Calculated properties

* (11-20)-oriented trigonal Cd2ZnSeTe2 surface (P3m1), 8.8 Å film: DFT-PBEsol surface energy 0.3 J/m²
* (11-20)-oriented rhombohedral Al4C3 surface, 6.6 Å film: DFT (LDA) surface energy 2.1 J/m²